DFT results

At the rev-vdW-DF2 on r2SCAN+rVV10 geometries level, one N2 molecule in amorphous silicon oxycarbide with 9% C and no H (modelled as Si42C10O64) (at one cell's lowest site, centred 3.24 Å from the nearest atom of the undisturbed glass, closest contact N to O 3.20 Å) (remark: not checked against measurements; the glass is a bond-switching model; for the intact gas, which may also react with the glass) shows a solution energy (from the free gas, negative if bound) of -0.29 eV.
According to B3LYP-D4/C-PCM with no outer waters, the water-solvated [Te(OH)6] complex (oct., spin mult. 1) has a shortest bond length from Te to hydroxide of 1.961 Å and a longest bond length from Te to hydroxide of 1.979 Å.
According to r2SCAN+rVV10, wurtzite-structure AlN with 8.33% of its cation sites occupied by Dy (zero stress, single Al44Dy4N48 SQS, homogeneous polarization switching via the nonpolar h-BN-like phase) (remark: not checked against measurements) has a switching barrier of 223.3 meV per formula unit, an energy of the reversed state relative to the start, with the dopants left in place of 0.6 meV per formula unit and a spontaneous polarization (half the charge switched along c) of 127.4 μC/cm².
According to harmonic transition-state theory on optB88-vdW//rev-vdW-DF2, PF2_ads → PF_ads + F_ads on silicon-terminated Mo3Si(110) (remark: the same calculation in rev-vdW-DF2 missed its lab check on barriers) has a log10 of the forward rate constant in s⁻¹ (200 °C) of 9.3, a log10 of the forward rate constant in s⁻¹ (300 °C) of 9.9, a log10 of the forward rate constant in s⁻¹ (400 °C) of 10.3 and a log10 of the backward rate constant in s⁻¹ (300 °C, per site at unit coverages) of 3.1.